Computed values

MgPd2In (space group P4/mmm, tetragonal)
functional: DFT (r2SCAN)
free-carrier plasma frequency: 7.56 eV
Fermi-surface rms average of vF: 10.1 ×10⁵ m/s
resistivity–mean free path product (ρλ): 8.83 ×10⁻¹⁶ Ω m²
smallest intraband plasma frequency: 7.19 eV
maximum plasma energy ħω_p: 7.75 eV
product of bulk resistivity and mean free path (ρ0λ) along the optimal axis: 8.53 ×10⁻¹⁶ Ω m²

NiCoP2O7 (space group C2, monoclinic)
functional: hybrid DFT (HSE06)
magnitude of the largest Co magnetic moment within atomic spheres: 2.65 Bohr magnetons
magnitude of the largest Ni magnetic moment within atomic spheres: 1.75 Bohr magnetons

MnCuAu2 (space group P4/mmm, tetragonal)
functional: DFT (r2SCAN)
net spin moment: 1.09 μB/atom

Pt6BBi2 (space group C2/m)
functional: DFT (r2SCAN)
formation energy: -0.10 eV atom⁻¹

Y3Mg2Au4 (space group Amm2, orthorhombic)
functional: DFT (r2SCAN)
stiffness matrix element C44: 31.2 GPa
stiffness matrix element C55: 36.7 GPa
stiffness matrix element C66: 34.8 GPa

HfAg2 (space group I4/mmm)
functional: DFT (r2SCAN)
net spin moment: 0.12 μB/atom

Sc5AsSe5 (space group C2/m, monoclinic)
functional: DFT (r2SCAN)
orbital-resolved DOS at EF for Sc 3d (eV⁻¹ per Sc atom): 0.65
orbital-resolved DOS at EF for As 4s (eV⁻¹ per As atom): 0.002
orbital-resolved DOS at EF for As 4p (eV⁻¹ per As atom): 0.056
orbital-resolved DOS at EF for Se 4p (eV⁻¹ per Se atom): 0.050

Ta4Nb3Fe (space group P4/mmm, tetragonal)
functional: DFT (r2SCAN)
imaginary part of the interband dielectric function at 0.5 eV: 103
imaginary part of the interband dielectric function at 0.75 eV: 50
imaginary part of the interband dielectric function at 1 eV: 34
imaginary part of the interband dielectric function at 1.25 eV: 29
imaginary part of the interband dielectric function at 1.5 eV: 24
imaginary part of the interband dielectric function at 2 eV: 18